Simulation summary

[WC] tetragonal WNb₂Si₂ (space group No. 127): density of states within about 0.2 eV of the Fermi level = 0.564 states/eV per atom
[HSE06 hybrid DFT] Ti2CuAl4 (space group R3m): density of states within about 0.2 eV of the Fermi level = 0.579 states/eV per atom
[r2SCAN+SOC] tetragonal In₇Pd₂Ca (space group No. 139), (100)-oriented surface, film thickness 6.9 Å: density of states within about 0.2 eV of the Fermi level = 0.569 states/eV per atom
[r2SCAN meta-GGA] hexagonal Au₅Ta (space group No. 189), (10-10)-oriented surface, film thickness 8.5 Å: density of states within about 0.2 eV of the Fermi level = 0.650 states/eV per atom
[DFT (PBEsol)] Zr4CrZn3 (space group P4/mmm), (110) surface, 4.6 Å film: density of states within about 0.2 eV of the Fermi level = 1.160 states/eV per atom, spin polarisation near the Fermi level = -8.93 %, largest spin moment on one atom = 0.784 μB
[DFT-LDA] tetragonal InCo₂U₂ (space group No. 127): density of states within about 0.2 eV of the Fermi level = 1.572 states/eV per atom
[HSE06 hybrid DFT] tetragonal AgY₄La (space group No. 123), (110)-oriented surface, film thickness 10.1 Å: density of states within about 0.2 eV of the Fermi level = 1.018 states/eV per atom
[r2SCAN meta-GGA] tetragonal NiPdCo₂ (space group No. 119), (100)-oriented surface, film thickness 5.4 Å: density of states within about 0.2 eV of the Fermi level = 0.895 states/eV per atom, spin polarisation near the Fermi level = -68.15 %, largest spin moment on one atom = 2.153 μB
[DFT (PBEsol)] orthorhombic Rh₂Ta (space group No. 63), (001)-oriented surface, film thickness 3.9 Å: density of states within about 0.2 eV of the Fermi level = 0.998 states/eV per atom
[GAM] trigonal AlZnNi₄Hf₂ (space group No. 164), (11-20)-oriented surface, film thickness 10.1 Å: density of states within about 0.2 eV of the Fermi level = 0.696 states/eV per atom
[HSE06 hybrid DFT] NbRh8 (space group I4/mmm), (001) surface, 7.6 Å film: density of states within about 0.2 eV of the Fermi level = 0.977 states/eV per atom
[r2SCAN meta-GGA] Mg3ZnIn2 (space group P4/mmm), (110) surface, 4.4 Å film: density of states within about 0.2 eV of the Fermi level = 0.512 states/eV per atom
[OFR2] Pd2SnSe3 (space group P-3m1), (0001) surface, 10.0 Å film: density of states within about 0.2 eV of the Fermi level = 0.629 states/eV per atom
[HSE06 hybrid DFT] monoclinic Sn₄Zn₂Sr₃ (space group No. 12), (110)-oriented surface, film thickness 8.7 Å: density of states within about 0.2 eV of the Fermi level = 0.373 states/eV per atom
[HSE06 hybrid DFT] Hf3In4 (space group P4/mbm), (110) surface, 14.3 Å film: density of states within about 0.2 eV of the Fermi level = 0.483 states/eV per atom
[DFT (PBEsol)] monoclinic Sc₆GeTe₅ (space group No. 12), (010)-oriented surface, film thickness 12.2 Å: density of states within about 0.2 eV of the Fermi level = 0.728 states/eV per atom